Calculated properties

Cd2HgZn3Te6 (space group P3m1) by MACE-MPA-0+D3(BJ) (machine-learned potential) (remark: without LO-TO splitting) → top optical phonon 185 cm-1